r2SCAN+rVV10 gives a (11-1) slab of monoclinic LaCuTeSe (P21/c) (Te-terminated, with Cu beneath, from the bulk band edges) an electron affinity of 4.14 eV.
HSE06 predicts that the (010) surface of BaAg2SnS4 (I222) (ending in 2 S over BaAg2Sn, from the bulk band edges) has an electron affinity of 4.16 eV.
HSE06 predicts that a (001) slab of monoclinic Ca2PtRhO6 (C2/m) (CaO-terminated, with O beneath, from the bulk band edges) has an electron affinity of 2.86 eV.
HSE06 predicts that the (102) surface of Zn2TeSe (I-42d) (ending in Zn over Zn2Te2Se2, from the bulk band edges) has an electron affinity of 3.60 eV.
HSE06 gives a (111) slab of cubic ThO2 (Fm-3m) (O-terminated, with Th beneath, from the bulk band edges) an electron affinity of 0.86 eV.
r2SCAN+rVV10 gives a (103) slab of orthorhombic SrSn2Se3 (Immm) (SrSn2Se3-terminated, with SrSn2Se3 beneath, from the bulk band edges) an electron affinity of 3.08 eV.
HSE06 predicts that a (111) slab of orthorhombic Ca2TiO4 (Fddd) (Ca-terminated, with O beneath, from the bulk band edges) has an electron affinity of -0.01 eV.
r2SCAN gives the (100) surface of LaCu7O12 (Im-3) (ending in half a plane of O over 2 O and 4 Cu, from the bulk band edges) an electron affinity of 6.13 eV.
HSE06 gives a (111) slab of orthorhombic Cu2MoO4 (Fddd) (terminated by half a plane of Cu, with CuO3 beneath, from the bulk band edges) an electron affinity of 3.46 eV.
r2SCAN+U gives the (011) surface of Co2(SeO3)F2 (Pnma) (ending in O over Se, from the bulk band edges) an electron affinity of 2.95 eV.
r2SCAN gives a (110) slab of monoclinic Ag2Ga2Se3S (C2) (S-terminated, with Ga beneath, from the bulk band edges) an electron affinity of 4.83 eV.
HSE06 gives a (31-42) slab of rhombohedral Sr6BiFe(BO3)6 (R-3) (terminated by 2 O, with O beneath, from the bulk band edges) an electron affinity of 2.72 eV.
HSE06 gives a (210) slab of cubic Pb3SnTe4 (Pm-3m) (terminated by half a plane of Pb2Te2, with PbSnTe2 beneath, from the bulk band edges) an electron affinity of 3.79 eV.
HSE06 gives the (100) surface of CuPS3 (P42/mnm) (ending in 2 S over S, from the bulk band edges) an electron affinity of 3.89 eV.
r2SCAN gives a (001) slab of monoclinic double perovskite Sr2CaMoO6 (terminated by 2 O, with CaMo beneath, from the bulk band edges) an electron affinity of 3.28 eV.
HSE06 predicts that a (101) slab of orthorhombic NaBC4O8 (Cmcm) (terminated by 2 O, with 2 O and 2 C beneath, from the bulk band edges) has an electron affinity of 3.62 eV.
HSE06 predicts that the (001) surface of CaGe2VO7 (C2) (ending in O over O and CaV, from the bulk band edges) has an electron affinity of 3.92 eV.
r2SCAN+U predicts that a (110) slab of elpasolite Cs2KFeF6 (terminated by 2 F, with Cs2KFeF2 beneath, from the bulk band edges) has an electron affinity of 3.26 eV.
r2SCAN gives the (101) surface of chalcopyrite ZnGeP2 (I-42d) (ending in half a plane of P over Zn, P and Ge, from the bulk band edges) an electron affinity of 3.51 eV. Measurements on ZnGeP2 (I-42d) find an electron affinity of 3.58 eV.
r2SCAN predicts that a (100) slab of orthorhombic ordered Hf0.5Zr0.5O2 (Cmmm) (O-terminated, with HfZrO2 beneath, from the bulk band edges) has an electron affinity of 3.52 eV.
r2SCAN+U predicts that a (100) slab of GdFeO3-type TbVO3 (terminated by 2 O, with Tb beneath, from the bulk band edges) (remark: 4f levels left out) has an electron affinity of 3.21 eV.
HSE06 predicts that the (001) surface of Cs2DyCl5 (Pnma) (ending in Cs over Cl and 2 Cl, from the bulk band edges) (remark: 4f levels left out) has an electron affinity of 1.00 eV.
r2SCAN+rVV10 predicts that the (110) surface of BaS (Pm-3m) (ending in BaS over BaS, from the bulk band edges) has an electron affinity of 2.36 eV. Experimentally, BaS (cubic, Fm-3m) has an electron affinity of 0.84 eV (800 K).
r2SCAN gives a (010) slab of monoclinic ZnSe2O5 (C2/c) (terminated by 2 O, with ZnO beneath, from the bulk band edges) an electron affinity of 3.83 eV.
HSE06 predicts that the (001) surface of Al2BiSb (I-42d) (ending in half a plane of Al over BiSb, from the bulk band edges) has an electron affinity of 3.70 eV.
HSE06 predicts that a (221) slab of triclinic CuWO4 (P-1) (terminated by half a plane of O, with half a plane of O and CuO beneath, from the bulk band edges) has an electron affinity of 4.77 eV.
r2SCAN+rVV10 predicts that a (001) slab of monoclinic KAl2Br7 (P21/c) (Al-terminated, with Br beneath, from the bulk band edges) has an electron affinity of 2.62 eV.
r2SCAN+rVV10 gives the (01-120) surface of MgCd4Se5 (R3m) (ending in MgCd4Se5 over MgCd4Se5, from the bulk band edges) an electron affinity of 4.72 eV.
HSE06 gives a (013) slab of orthorhombic Ba4TeSe2S (Imma) (terminated by half a plane of Ba, with Se3S beneath, from the bulk band edges) an electron affinity of 1.46 eV.
HSE06 gives the (11-20) surface of BaBPO5 (P3121) (ending in 2 O over 2 O, Ba2P2, 2 O, B, O, 2 O and 2 O, from the bulk band edges) an electron affinity of 0.47 eV.
HSE06 predicts that a (010) slab of triclinic CuSb2F12 (P-1) (terminated by half a plane of Cu, with 6 F beneath, from the bulk band edges) has an electron affinity of 6.63 eV.
HSE06 gives the (0001) surface of KCaBe2(BO3)2F (P-31c) (ending in KF over Be, from the bulk band edges) an electron affinity of -1.57 eV.